| compound | system | theory | remark | ²⁵Mg quadrupolar coupling constant C_Q [MHz] | N↑ − N↓ in the atom's Voronoi cell [electrons] |
|---|---|---|---|---|---|
| MgO (magnesium monoxide) | substitutional B impurity at the Mg site next to a Mg-site vacancy (B_Mg–V_Mg), charge 0, spin 1/2, about Cs symmetry, nucleus: Mg with 6 O at 2.03 to 2.14 Å, 2.14 Å from the atom with the most spin, mean of 2 alike, the higher in isotropic coupling's size of 2 such | PBEsol on HSE06 geometries | HSE06, which gave the structure, may spread the hole too far | 1.31 | -0.003 |